{"compound": "Si0.5Ge0.5(100)-(2×1):H (one H per dimer atom)", "system": "etch step (*Ge)(*GeH)(*Si)SiH + HF(g) → (*Ge)(*GeH)SiHF + *SiH (HF breaking the Si-Si back bond), initial coordination shell of Si: H at 1.49 Å, Si at 2.36 Å, two Ge at 2.40 and 2.45 Å, rupture of the 2.36 Å bond, supercell area 1.22 nm²", "method": "r²SCAN+rVV10", "remark": "one random arrangement of the alloy", "zero-point energy correction to the barrier relative to the adsorbed reactant [eV]": -0.13, "ZPE(TS) − ZPE(separated reactants) [eV]": -0.08, "vibrational zero-point correction to ΔE_ads of the unreacted molecule [eV]": 0.05, "zero-point vibrational energy (ZPVE) contribution to the reaction energy from isolated reactants to product [eV]": 0.03}
{"compound": "α-cristobalite SiO2(101) with 4.9 Q3 silanols (single Si-OH) per nm²", "system": "reaction Hf-O-H* + SiH3(NiPr2) → Hf-O-SiH3* + HNiPr2 (next cycle's ligand exchange; following O-H* + HfCl4 → O-HfCl3* + HCl and then O-HfCl3* + H2O → O-HfCl2(OH)* + HCl and then O-HfCl2(OH)* + H2O → O-HfCl(OH)2* + HCl and then O-HfCl(OH)2* + H2O → O-Hf(OH)3* + HCl; the grafted Hf is bonded to one O and one OH of the surface), 1.63 nm² simulation cell", "method": "r²SCAN+rVV10", "ZPE correction to the activation barrier, relative to the adsorbed state [eV]": -0.07, "ΔZPE of the transition state relative to the separated reactants [eV]": -0.06, "zero-point vibrational contribution to ΔE_ads in the pre-reaction state [eV]": 0.01, "change in zero-point energy from the separated reactants to the separated products [eV]": 0.03}